Formula & Symmetry & Case & Theory & Remark & Result \\
\hline
nickel trifluoride & Pm$\bar{3}$m, No. 221 & - & MS1 & - & density of states N(E) averaged over approximately E$_F$ ± 0.2 eV 0.135 states/eV per atom; electron spin polarization in an energy window around E$_F$ 100 %; highest spin moment of any atom 1.084 μB \\
Hf$_6$NiSb$_2$ & P$\bar{6}$2m, No. 189 & - & r2SCAN meta-GGA & - & density of states N(E) averaged over approximately E$_F$ ± 0.2 eV 0.545 states/eV per atom \\
BaZnSi & P63/mmc & - & HISS & - & density of states N(E) averaged over approximately E$_F$ ± 0.2 eV 0.107 states/eV per atom \\
Ba2RuRhPb2 & P-4m2 & - & HSE06 hybrid DFT & - & density of states N(E) averaged over approximately E$_F$ ± 0.2 eV 0.611 states/eV per atom; polycrystalline shear modulus in the Voigt-Reuss-Hill approximation 20.25 GPa; E$_{VRH}$ 50.84 GPa; elastic tensor component C$_{11}$ 94.50 GPa; elastic tensor component C$_{12}$ 34.25 GPa; elastic tensor component C$_{13}$ 17.24 GPa \\
TiCuGaAl & Pmmm & - & DFT (PBEsol) & - & density of states N(E) averaged over approximately E$_F$ ± 0.2 eV 0.432 states/eV per atom; mean Fermi speed 4.699 10⁵ m/s \\
Ta$_2$NbTi$_3$C$_3$ & P3m1, No. 156 & on the lattice of Ta2NbMo3C3 & DFT-LDA & - & density of states N(E) averaged over approximately E$_F$ ± 0.2 eV 0.956 states/eV per atom \\
hcp cadmium & - & -1.5% uniaxial strain along [11-20] & r2SCAN meta-GGA & - & density of states N(E) averaged over approximately E$_F$ ± 0.2 eV 0.259 states/eV per atom; ħω_p (directional average) 7.867 eV; ⟨ρλ⟩ (orientational average) 12.62 10⁻¹⁶ Ω m² \\
NiCuN & P4/nmm, No. 129 & at 12 GPa & HISS & doubtful: it relaxed to a cell whose proportions differ from the given one's by over 8% & density of states N(E) averaged over approximately E$_F$ ± 0.2 eV 0.215 states/eV per atom \\
LaAlSi$_2$ & P$\bar{3}$m1, No. 164 & - & HSE06 hybrid DFT & - & density of states N(E) averaged over approximately E$_F$ ± 0.2 eV 0.255 states/eV per atom \\
Fe$_5$Ni & P4/mmm, No. 123 & - & HSE06 hybrid DFT & not the ground state & density of states N(E) averaged over approximately E$_F$ ± 0.2 eV 0.392 states/eV per atom; electron spin polarization in an energy window around E$_F$ -40.42 %; highest spin moment of any atom 3.229 μB \\
Y$_3$AsS$_2$ & P$\bar{3}$m1, No. 164 & on the lattice of Sc3AsS2 & r²SCAN+SOC & - & density of states N(E) averaged over approximately E$_F$ ± 0.2 eV 0.302 states/eV per atom \\
Ti2Pd2LiAg & Amm2 & - & DFT-LDA & - & density of states N(E) averaged over approximately E$_F$ ± 0.2 eV 0.769 states/eV per atom \\
SnWSSe$_3$ & P3m1, No. 156 & - & r²SCAN+rVV10 & - & density of states N(E) averaged over approximately E$_F$ ± 0.2 eV 0.101 states/eV per atom \\
TaRh$_3$ & P6$_3$/mmc, No. 194 & on the lattice of WRh3 & optB86b-vdW & - & density of states N(E) averaged over approximately E$_F$ ± 0.2 eV 0.654 states/eV per atom \\
AgCu$_2$InS$_4$ & I$\bar{4}$2m, No. 121 & on the lattice of AgCu2GaS4 & DFT (PBEsol) & - & density of states N(E) averaged over approximately E$_F$ ± 0.2 eV 0.585 states/eV per atom \\
Mo$_2$Pb$_3$Sb & Fmm2, No. 42 & - & r2SCAN meta-GGA & - & density of states N(E) averaged over approximately E$_F$ ± 0.2 eV 0.553 states/eV per atom \\
CaRuSi2 & P4/mmm & - & HSE12+SOC & - & density of states N(E) averaged over approximately E$_F$ ± 0.2 eV 0.199 states/eV per atom; mean Fermi speed 3.144 10⁵ m/s \\
Ti$_6$Ga$_2$N & P$\bar{3}$m1, No. 164 & - & DFT-LDA & - & density of states N(E) averaged over approximately E$_F$ ± 0.2 eV 1.108 states/eV per atom \\
InGa$_2$BSb$_4$ & Pm, No. 6 & +1% biaxial strain in the (001) plane & AM05 & doubtful: the average over energy may be far from the value at the Fermi level itself, and can even change the other way & density of states N(E) averaged over approximately E$_F$ ± 0.2 eV 0.061 states/eV per atom \\
La2GaAl2Ge & P-6m2 & +1% biaxial strain in the (0001) plane & HSE06 hybrid DFT & - & density of states N(E) averaged over approximately E$_F$ ± 0.2 eV 0.363 states/eV per atom; strain energy per atom 2.852 meV atom⁻¹; direction-averaged in-plane stress σ$_{ip}$ (positive for tension) 1.826 GPa \\
AuNi & Pm$\bar{3}$m, No. 221 & - & DFT (PBEsol) & - & density of states N(E) averaged over approximately E$_F$ ± 0.2 eV 1.291 states/eV per atom; mean Fermi speed 2.661 10⁵ m/s \\
LaPdSi & P$\bar{6}$m2, No. 187 & - & optB88-vdW & - & density of states N(E) averaged over approximately E$_F$ ± 0.2 eV 0.794 states/eV per atom; mean Fermi speed 3.583 10⁵ m/s \\
TiCu$_3$ & P6$_3$/mmc, No. 194 & on the lattice of TiRh3 & DFT (PBEsol) & - & density of states N(E) averaged over approximately E$_F$ ± 0.2 eV 1.043 states/eV per atom \\
La$_2$NCl & R$\bar{3}$m, No. 166 & on the lattice of La2CCl & HSE06 hybrid DFT & - & density of states N(E) averaged over approximately E$_F$ ± 0.2 eV 0.280 states/eV per atom; mean Fermi speed 3.813 10⁵ m/s \\
Ga$_3$NAs$_2$ & P3m1, No. 156 & -1.2% biaxial strain in the (10-10) plane & MS-PBEl & - & density of states N(E) averaged over approximately E$_F$ ± 0.2 eV 0.085 states/eV per atom; strain energy per atom 2.247 meV atom⁻¹; direction-averaged in-plane stress σ$_{ip}$ (positive for tension) -1.880 GPa \\
TiCo2Ge & Fm-3m & +2% biaxial strain in the (110) plane, other dimensions held & DFT-LDA & - & density of states N(E) averaged over approximately E$_F$ ± 0.2 eV 0.839 states/eV per atom; mean Fermi speed 1.867 10⁵ m/s; electron spin polarization in an energy window around E$_F$ -14.27 %; highest spin moment of any atom 0.802 μB; strain energy per atom 13.68 meV atom⁻¹; direction-averaged in-plane stress σ$_{ip}$ (positive for tension) 9.072 GPa \\
Ba$_2$SrRuO$_6$ & I4/m, No. 87 & -1% biaxial strain in the (001) plane & r2SCAN meta-GGA & not the ground state & density of states N(E) averaged over approximately E$_F$ ± 0.2 eV 0.423 states/eV per atom; electron spin polarization in an energy window around E$_F$ 99.99 %; highest spin moment of any atom 1.186 μB; strain energy per atom 1.598 meV atom⁻¹; direction-averaged in-plane stress σ$_{ip}$ (positive for tension) -1.956 GPa \\
TaNb3AsBi3 & Pmm2 & +2.4% uniaxial strain along [010] & optPBE-vdW & - & density of states N(E) averaged over approximately E$_F$ ± 0.2 eV 0.323 states/eV per atom; strain energy per atom 3.340 meV atom⁻¹; longitudinal stress in uniaxial tension (+) or compression (−) 1.907 GPa \\
CaCu$_2$GaAl & I$\bar{4}$m2, No. 119 & - & r2SCAN meta-GGA & - & density of states N(E) averaged over approximately E$_F$ ± 0.2 eV 0.439 states/eV per atom; ħω_p (directional average) 6.707 eV; ab-plane unscreened plasma frequency 7.110 eV; Drude plasma energy ħω_p along the c axis 5.817 eV; ⟨ρλ⟩ (orientational average) 9.282 10⁻¹⁶ Ω m²; basal-plane ρλ 8.235 10⁻¹⁶ Ω m² \\
ScZrN & P3m1 & - & r2SCAN meta-GGA & - & density of states N(E) averaged over approximately E$_F$ ± 0.2 eV 0.652 states/eV per atom; mean Fermi speed 2.652 10⁵ m/s; ħω_p (directional average) 2.930 eV; ab-plane unscreened plasma frequency 3.228 eV; Drude plasma energy ħω_p along the c axis 2.216 eV; ⟨ρλ⟩ (orientational average) 19.52 10⁻¹⁶ Ω m² \\
HfTiSi$_2$ & Pmn2$_1$, No. 31 & - & DFT-LDA & - & density of states N(E) averaged over approximately E$_F$ ± 0.2 eV 0.286 states/eV per atom \\
ScVB$_4$ & P6/mmm, No. 191 & - & rev-vdW-DF2 & - & density of states N(E) averaged over approximately E$_F$ ± 0.2 eV 0.204 states/eV per atom \\